Simulation summary

Formula, Case, Method, Remark, Net Ru growth per cycle (200 °C) [atoms/nm²]
Ru thermal ALD on the Ru(0001) surface with Ru(acac)3 as the precursor and N2H4 as the co-reactant, "doses: 10 Pa for 2 s then 100 Pa for 10 s, with 5 s purges, acac: acetylacetonate", a mean-field microkinetic model on rev-vdW-DF2 (worse than guessing on published processes), "this model missed its lab check; the model has no sink for the precursor's carbon, so any that stays limits growth; no growth of Ru, with solid C favoured; that may be false, as this functional puts deposition too far uphill", 0.0091